Simulation summary

| Compound | Case | Theory | Remark | Result |
|---|---|---|---|---|
| dissociation of an isolated SiCl(OH)2 molecule into Si(OH)2 and Cl⁻ upon capture of a free electron | - | ωB97M-V//ωB97X-D3(BJ) | not checked against measurements | thermodynamic energy threshold E_thr at 0 K -1.01 eV |
| a-InGaZnO4 | Ga atom (bonded to 4 O; 2.87 Å from the defect) at an O vacancy (charge +2; the missing O was bonded to 1 Ga and 2 Zn; nearest metals Zn at 2.0 Å, Zn at 2.0 Å, Ga at 2.6 Å, Ga at 2.9 Å and In at 3.7 Å) | DFT-r2SCAN | not checked against measurements; a learned potential made the glass; includes a lasting rearrangement of the glass; without the cell's charged background, about 0.2 eV higher per unit of positive charge; with the core hole its sign may differ | initial-state gallium 1s core-electron binding energy minus its mean value in the film without defects 0.12 eV; initial-state gallium 1s core-electron binding energy minus that of the same atom without the defect 0.40 eV |
| C2F2⁺ + F + 2e⁻ channel in electron ionization of gaseous C2F3 | parent molecule: trifluorovinyl radical | ωB97M-V//ωB97X-D3(BJ) | not checked against measurements | thermodynamic energy threshold E_thr at 0 K 14.04 eV |
| breakdown of CH3C already adsorbed on molybdenum (110) into CH3* and adsorbed C | - | rev-vdW-DF2 | - | breaking C–C bond length in the transition state 2.05 Å; absolute value of the transition-state imaginary frequency, frozen slab 451 cm^-1; q_Bader(ads) at the TS -1.29 e; change in forward activation energy on including zero-point energy -0.09 eV |
| silicon-rich a-SiN:H ([H] = 13 at.%, cell composition Si52N56H16) | reaction Si-N + NH3 → Si-NH2 + H-N of one molecule with one Si-N bond, at one 1.75 Å bond picked for a low transition state, with the attacked Si bonded to 3 N and 1 Si, and the leaving N to 1 H and 2 Si at angles of 109° and 123° to the bond | rev-vdW-DF2 on r²SCAN+rVV10 geometries | the same calculation in r2SCAN+rVV10 missed its lab check on reaction energies; the glass is a bond-switching model; the attacked bond doesn't fully break | E(product) − E(empty glass) − E(free molecule) -0.34 eV |
| amorphous In-Ga-Zn-O (In:Ga:Zn = 3:1:2) | O atom (of a hydroxyl; neighbours Zn at 2.07 Å (which has 4 O), In at 2.12 Å (5 O); H at 0.981 Å; 0.98 Å from the defect) at interstitial H (charge +1; as a hydroxyl; nearest metals Zn at 2.4 Å, In at 2.7 Å, In at 2.7 Å, In at 2.7 Å and Ga at 3.4 Å), 1 eV broadening, energy scale calibrated to ZnO's measured peak | r²SCAN with half a core hole | such values missed their lab check; a learned potential made the glass | X-ray absorption onset E_onset at the O K edge (0.25 Mb criterion) 532.96 eV; O K-edge XAS centroid (528–548 eV) 539.89 eV; energy of the sole O K-edge XANES peak 538.9 eV |
| dimerized (100) surface of Si0.5Ge0.5 with (2×1) periodicity and one hydrogen atom adsorbed on each dimer atom | C atom (in C5H13AlO; bonded to 3 H and C; one of 2 alike) of reacted AlMe2(OiPr) (inserted into a surface Ge-Si bond), coverage 0.82 per nm² | r²SCAN ΔSCF on r²SCAN+rVV10 geometries | its lab check passed, but had no case like this; one random arrangement of the alloy; other products may be lower | C 1s XPS binding energy referred to the vacuum level of the surface before adsorption and calibrated to a single measured peak 289.94 eV |
| gaseous C6F12O | name: perfluoro(2-methyl-3-pentanone) | r²SCAN-D4//ωB97X-D3(BJ) | not checked against measurements | EA (vertical) 1.06 eV; vertical detachment energy of the anion 2.44 eV |